First-principles data

Compound	Space group	Functional	Remark	Result
Ba3Ni4Sb6	No. 12	GGA-PBE	-	E_form -0.58 eV atom⁻¹
MnGa2F8	No. 2	r2SCAN+rVV10	the magnetic order is undecided	maximum on-site magnetic moment 4.17 Bohr magnetons; volume magnetization μ_0M 0.00 T; energy change from FM to the most stable non-FM ordering 0.0 meV per magnetic atom